YPtSb [F-43m], (110) surface, 13.9 Å film
functional: PBEsol
mean nearest-neighbour distance: 2.764 Å
height difference between the highest and lowest nuclei in the film: 11.79 Å
closest atom–atom distance: 2.659 Å